crystal & space group & functional & equilibrium volume predicted by a machine-learned interatomic potential [Å3/atom] & MLIP formation energy (MLIP-relaxed structures) [eV per atom] & MLIP energy above competing phases (MLIP-relaxed structures) [meV atom⁻¹] \\
\hline
In2MoO6 & P-31m & the learned potential PET-MAD, at its own relaxed structure and not DFT's & 11.77 & -1.825 & 141 \\
Sr2Ga2Te5 & P21/c & the learned potential PET-MAD, at its own relaxed structure and not DFT's & 34.13 & -1.129 & 39 \\